Simulation summary

With rVV10, we obtain for Ti3Mo3Sb2 (R32) a density of states within about 0.2 eV of the Fermi energy of 0.640 states/eV per atom.